Crystal	Symmetry	System	Theory	Result
TaCo6Al5	Cmmm	-	PBEsol+DMFT	largest paramagnetic-state d-shell local moment at long times 0.284 μB; highest instantaneous on-site magnetic moment of the d electrons 1.379 μB; effective mass enhancement 1.536
triclinic F₆InPd	P1̄	+2.4% uniaxial deformation along [100], cell otherwise fixed	PBEsol+DMFT	largest paramagnetic-state d-shell local moment at long times 0.892 μB; highest instantaneous on-site magnetic moment of the d electrons 1.152 μB
rhombohedral C₃N₂VZr₄	R3̄m	-	PBEsol+DMFT	largest paramagnetic-state d-shell local moment at long times 0.183 μB; highest instantaneous on-site magnetic moment of the d electrons 1.772 μB; effective mass enhancement 1.111
FeIrNi6	P4/mmm	-	PBEsol+DMFT	largest paramagnetic-state d-shell local moment at long times 2.579 μB; highest instantaneous on-site magnetic moment of the d electrons 2.779 μB
tetragonal AlMn	P4/mmm	ε_[001] = -0.75%, uniaxial	PBEsol+DMFT	largest paramagnetic-state d-shell local moment at long times 2.243 μB; highest instantaneous on-site magnetic moment of the d electrons 2.748 μB
rhombohedral Cl₆RhSr	R3̄m	-	PBEsol+DMFT	largest paramagnetic-state d-shell local moment at long times 0.750 μB; highest instantaneous on-site magnetic moment of the d electrons 1.416 μB
Zr3NbTi2Ge4	Amm2	+0.8% biaxial strain in the (100) plane	PBEsol+DMFT	largest paramagnetic-state d-shell local moment at long times 0.285 μB; highest instantaneous on-site magnetic moment of the d electrons 1.748 μB; effective mass enhancement 1.150
trigonal BaO₆RhS	P312	shear strain of +2.25% between the [0001] and [112̄0] directions	PBEsol+DMFT	largest paramagnetic-state d-shell local moment at long times 0.767 μB; highest instantaneous on-site magnetic moment of the d electrons 1.398 μB
MnRu	Pm-3m	on the lattice of MnFe	PBEsol+DMFT	largest paramagnetic-state d-shell local moment at long times 2.052 μB; highest instantaneous on-site magnetic moment of the d electrons 2.671 μB
hexagonal Co₅Pt	P6̄2m	-	PBEsol+DMFT	largest paramagnetic-state d-shell local moment at long times 0.847 μB; highest instantaneous on-site magnetic moment of the d electrons 1.651 μB; effective mass enhancement 2.180
orthorhombic Ge₃Ta₃TiV₂	Amm2	shear strain of +4.5% between the [001] and [100] directions	PBEsol+DMFT	largest paramagnetic-state d-shell local moment at long times 0.623 μB; highest instantaneous on-site magnetic moment of the d electrons 1.944 μB; effective mass enhancement 1.374
orthorhombic Al₅MoNbPt	Pmm2	-	PBEsol+DMFT	largest paramagnetic-state d-shell local moment at long times 0.106 μB; highest instantaneous on-site magnetic moment of the d electrons 1.736 μB; effective mass enhancement 1.085